Calculated properties

TaWS4 (P-6m2) was studied in PBE+D3(BJ), where its lattice constant a equals 3.227 Å and its lattice constant c equals 12.03 Å.